Within r2SCAN, a Nb-on-Mo substitution (Nb_{Mo}) in NiMoP2 in P6_3/mmc (substitution level 1/8) is found to have an electronic DOS in a window of about ±0.4 eV centered on the Fermi energy of 0.292 states/eV per atom.
Within r2SCAN, Ta6CN2 in P312 is found to have an electronic DOS in a window of about ±0.4 eV centered on the Fermi energy of 0.290 states/eV per atom, a Voigt–Reuss–Hill shear modulus of 156.1 GPa, an E_Hill of 398.4 GPa, a highest Γ-point phonon frequency of the simulation cell of 680.8 cm-1, a VRH Poisson's ratio of 0.276 and a v_L (polycrystal) of 5.718 km/s.
Within PBE+D3(BJ), S substituting for Se in CuSe2 in Pa-3 (12.5% S) is found to have an electronic DOS in a window of about ±0.4 eV centered on the Fermi energy of 0.581 states/eV per atom.
Within PBE+D3(BJ), Mo3VS7Se in Cm is found to have an electronic DOS in a window of about ±0.4 eV centered on the Fermi energy of 0.257 states/eV per atom.
Within GFN1-xTB (tight binding), P substituting for Ge (next to 4 Ge) in SiGe5C2 in P-42m (1 in 20) is found to have an electronic DOS in a window of about ±0.4 eV centered on the Fermi energy of 0.102 states/eV per atom.
Ba2SrCdFe2O6 in C2/m was studied in vdW-DF-cx, where its electronic DOS in a window of about ±0.4 eV centered on the Fermi energy equals 0.346 states/eV per atom, its spin polarization around the Fermi energy equals -51.42 %, its largest single-site spin moment (m_max) equals 2.889 μB and its alloy formation enthalpy from the C2/m parent compounds Sr3CdFe2O6 and Ba3CdFe2O6 equals 7.166 meV per atom.
Within PBE+D3(BJ), P substituting for Se in PtSeTe in P3m1 (16.7% P) is found to have an electronic DOS in a window of about ±0.4 eV centered on the Fermi energy of 0.295 states/eV per atom.
Within PBEsol, a neutral C vacancy defect (v_{C}) (next to 2 Ti and 4 Zr) in Zr4TiC5 in C2/m (30 atoms per supercell) (remark: doubtful) is found to have an electronic DOS in a window of about ±0.4 eV centered on the Fermi energy of 0.210 states/eV per atom.
rock-salt titanium nitride in Fm-3m was studied in r2SCAN, where its electronic DOS in a window of about ±0.4 eV centered on the Fermi energy equals 0.391 states/eV per atom.
Within rVV10, an As-on-C substitution (As_{C}) in Si2CGe in P3m1 (substitution level 1/9) is found to have an electronic DOS in a window of about ±0.4 eV centered on the Fermi energy of 0.222 states/eV per atom.
A Nb-on-W substitution (Nb_{W}) (site 1 of 2) in W3MoSi8 in P2/m (substitution level 1/6) was studied in PBE, where its electronic DOS in a window of about ±0.4 eV centered on the Fermi energy equals 0.183 states/eV per atom.
The neutral H interstitial (H_{i}) in dhcp aluminum in P6_3/mmc (48 atoms per supercell) was studied in PBE, where its electronic DOS in a window of about ±0.4 eV centered on the Fermi energy equals 0.395 states/eV per atom.